{"compound": "SnCuYS3", "space_group": "P21/m", "method": "r2SCAN meta-GGA", "distance to the convex hull [meV per atom]": 27, "cohesive energy [eV per atom]": 4.57, "density [g/cm3]": 4.60, "formation energy with SOC [eV per atom]": -1.204}
{"compound": "Tl3Sr2CeSe6", "space_group": "C2/m", "method": "r²SCAN+rVV10", "V/N [Å3/atom]": 30.3}
{"compound": "CoTlRbO3", "space_group": "P-1", "method": "r²SCAN+U shifted to the HSE06 gap", "computed onset energy in excess of the band gap Eg [eV]": 0.29, "threshold energy for direct absorption of 10 per micrometer [eV]": 3.28, "α_direct at λ = 589 nm [per μm]": 2.2, "ideal solar cell efficiency for a 0.5 μm thick absorber with direct absorption only [%]": 23.6}
{"compound": "ZrGeTeSe3", "space_group": "Cmc21", "method": "r²SCAN+rVV10", "B/G": 1.56, "longitudinal wave velocity [km s⁻¹]": 3.05, "transverse sound velocity [km s⁻¹]": 1.79, "average sound velocity [km s⁻¹]": 1.99, "Debye temperature [K]": 197, "κ_min [W/mK]": 0.41}
{"compound": "ordered Hf0.5Zr0.5O2", "space_group": "P21", "method": "r²SCAN shifted to the HSE06 gap", "static refractive index n(0)": 2.12, "high-frequency dielectric constant ε∞": 4.49, "refractive index at a wavelength of 589 nm": 2.16, "long-wavelength refractive-index anisotropy": 0.055, "Δn at 589 nm": 0.060, "Abbe number Vd": 44}
{"compound": "RuSrO3", "space_group": "R-3c", "method": "r2SCAN meta-GGA", "ε″ (interband, 0.5 eV)": 10, "ε″ (interband, 0.75 eV)": 3.1, "ε″ (interband, 1 eV)": 1.5, "ε″ (interband, 1.25 eV)": 1.8, "ε″ (interband, 1.5 eV)": 4.0, "ε″ (interband, 2 eV)": 3.4}
{"compound": "InAgZr2", "space_group": "I4/mmm", "method": "r2SCAN meta-GGA", "ρ × λ (worst axis) [×10⁻¹⁶ Ω m²]": 25.3}
{"compound": "ScRuPdAl", "space_group": "F-43m", "method": "r2SCAN meta-GGA", "λ_dip (reflectance) [nm]": 400, "dip reflectivity R_dip [%]": 40}
{"compound": "Y2NiZn5", "space_group": "Cmcm", "method": "r2SCAN meta-GGA", "number of electrons in occupied 4d states per Y atom": 2.6, "occupied Y 4d band center relative to the Fermi level [eV]": -2.05, "number of electrons in occupied 3d states per Ni atom": 9.0, "occupied Ni 3d band center relative to the Fermi level [eV]": -1.57, "number of electrons in occupied 3d states per Zn atom": 10, "occupied Zn 3d band center relative to the Fermi level [eV]": -7.43}
{"compound": "PtMnTi2Sb2", "space_group": "R3m", "method": "r2SCAN meta-GGA", "dNN(Ti–Mn) [Å]": 2.57, "dNN(Mn–Sb) [Å]": 2.58, "dNN(Ti–Pt) [Å]": 2.66}
{"compound": "YSrSi2", "space_group": "Amm2", "method": "r2SCAN meta-GGA", "density of states at the Fermi level [per eV per atom]": 0.43}
{"compound": "RhPrSr3O6", "space_group": "R-3c", "method": "r2SCAN meta-GGA", "electron effective mass in the ab plane [mₑ]": 4.6, "electron effective mass along the c axis [mₑ]": 2.3}
{"compound": "In2Zn2O5", "space_group": "R3m", "method": "r2SCAN meta-GGA", "electron density-of-states effective mass [mₑ]": 0.20, "effective density of states in the conduction band at 300 K [cm^-3]": 2.2e+18, "gap to the next-higher conduction band [eV]": 2.00, "mh [mₑ]": 3.3, "effective hole mass for density of states calculations [mₑ]": 5.4, "valence band effective density of states Nv at 300 K [cm^-3]": 3.2e+20}
{"compound": "Mo2Sm2C3", "space_group": "C2/m", "method": "r2SCAN meta-GGA", "elastic stiffness constant C11 [GPa]": 287, "elastic stiffness constant C12 [GPa]": 114, "elastic stiffness constant C13 [GPa]": 107, "elastic stiffness constant C22 [GPa]": 255, "elastic stiffness constant C23 [GPa]": 93.0, "elastic stiffness constant C33 [GPa]": 264}
{"compound": "BiPr3Rb4S8", "space_group": "R-3m", "method": "r²SCAN+rVV10", "distance to the convex hull [meV per atom]": 0.0, "density [g/cm3]": 4.36, "formation energy with SOC [eV per atom]": -1.801}
{"compound": "In2Sc5Si", "space_group": "I4/mcm", "method": "r2SCAN meta-GGA", "ρ × λ (worst axis) [×10⁻¹⁶ Ω m²]": 34.3, "spin polarization P of the electric current [%]": 5}